DFT results

1. Mn$_3$P (manganese phosphide) in I$\bar{4}$, no. 82: DFT-r2SCAN density of states within about 0.4 eV of the Fermi level 0.581 states/eV per atom, spin polarisation near the Fermi level -19.65 %, largest spin moment on one atom 3.425 μB
2. Nb$_2$Zr$_3$CN$_4$ in Cm, no. 8, neutral V$_{Zr}$ (site 2 of 3), 30-atom cell, μ$_i$ = μ$_i$(pure element): optB88-vdW (remark: doubtful: it includes the strain energy of another functional's geometry) formation energy 2.60 eV
3. Co-Pd-Ni compound CoPd$_3$Ni$_3$ in Imm2, no. 44: PET-OMat-S (machine-learned potential) volume 12.9 Å³/atom
4. URhAl in P-62m, Ag substituting for Rh (next to 6 Al and 3 U), 1 in 9: DFT-PBEsol substitution energy 2.17 eV
5. NiIn$_2$Te$_4$ (nickel indium telluride) in I$\bar{4}$, no. 82, neutral Te$_{In}$ (site 1 of 2), 35-atom cell, μ$_i$ = μ$_i$(pure element): DFT-r2SCAN formation energy 1.61 eV
6. Ti$_5$Se$_8$ (titanium selenide) in C2/m, no. 12, S$_{Se}$ (site 3 of 3), 1 of 16 replaced: DFT-r2SCAN density of states within about 0.4 eV of the Fermi level 0.648 states/eV per atom
7. MgAg2GeS4 in Pmn21: PBEsol+D3 (remark: doubtful: it includes the strain energy of another functional's geometry) formation energy -0.61 eV/atom
8. ordered Mg$_{0.75}$Zn$_{0.25}$O in Imm2, no. 44, (100) surface, film thickness 3.5 Å: PBEsol+D3(BJ)+U (remark: doubtful: it includes the strain energy of another functional's geometry) surface energy 1.53 J/m2
9. BeCu$_2$I$_4$ (beryllium copper iodide) in I$\bar{4}$2m, no. 121: DFT-PBEsol electron effective mass 0.23 m_e
10. Na$_2$PdSe$_2$ (sodium palladium selenide) in Cmc2$_1$, no. 36, Cl$_{Se}$ (site 2 of 2), 12.5% Cl doping: DFT-r2SCAN (remark: doubtful) net spin moment of the cell 0.333 μB, largest spin moment on one atom 0.108 μB
11. Zr$_2$N$_2$O in I4/mmm, no. 139, (100) surface, film thickness 10.0 Å: r²SCAN+rVV10 electron affinity 2.41 eV
12. Au-Ag-Cu-Sn compound AuAg$_4$CuSn$_4$ in Pm, no. 6, Pb$_{Sn}$ (next to 4 Ag, 1 Au, 2 Cu and 3 Sn), 25% Pb doping: DFT-PBEsol mean distance from the doped site to its 10 nearest neighbours 3.126 Å, change in volume per atom 1.608 %
13. Zr$_2$TiSn$_2$Se$_{10}$ (zirconium titanium tin selenide) in C2/m, no. 12, neutral V$_{Se}$ (next to 2 Ti and 1 Zr), 30-atom cell, μ$_i$ = μ$_i$(pure element): r²SCAN+rVV10 (remark: doubtful: it includes the strain energy of another functional's geometry) formation energy 2.55 eV
14. Ti6TaIn5 in Cmmm, (010) surface, 19.7 Å film: DFT-HSE06 calculated band gap 0.00 eV
15. CaRh2GeP in I4mm: r²SCAN+D3(BJ) density of states within about 0.2 eV of the Fermi level 0.494 states/eV per atom
16. InAu$_5$Sb$_2$ (indium gold antimonide) in P2$_1$/m, no. 11: DFT-r2SCAN lattice constant a 4.909 Å, lattice constant b 12.27 Å, lattice constant c 5.936 Å, density 12.62 g/cm³, mean distance to the nearest neighbour 2.791 Å, β of the conventional cell 98.74 °
17. Cu$_5$Ge (copper germanide) in C2/m, no. 12: DFT-r2SCAN formation energy 0.02 eV/atom
18. Sc$_3$S$_2$ (scandium sulfide) in R$\bar{3}$c, no. 167: DFT (LDA) calculated band gap 0.00 eV
19. Sr2Bi2O2Se3 in C2/m, As substituting for Se (10-fold site), 1 in 9: LAK (remark: doubtful: it includes the strain energy of another functional's geometry) substitution energy 2.22 eV
20. PbLa$_4$GeI$_4$ in C2/m, no. 12: r²SCAN+D3(BJ) electron effective mass 0.42 m_e
21. Te (tellurium) in Pm$\bar{3}$m, no. 221, (311) surface, film thickness 10.5 Å: DFT-r2SCAN density of states within about 0.2 eV of the Fermi level 0.437 states/eV per atom
22. Y-Ni-In compound YNi$_4$In in F$\bar{4}$3m, no. 216, neutral V$_{In}$, 24-atom cell, μ$_i$ = μ$_i$(pure element): DFT-PBEsol formation energy 1.66 eV
23. AcScO$_3$ (actinium scandium oxide) in R$\bar{3}$c, no. 167, neutral V$_{Ac}$, 40-atom cell, μ$_i$ = μ$_i$(pure element): DFT-r2SCAN formation energy 13.26 eV
24. Ag$_4$SiO$_4$ (silver orthosilicate) in P4$_2$/n, no. 86, (001) surface, film thickness 9.3 Å: DFT-HSE06 ionization potential 6.85 eV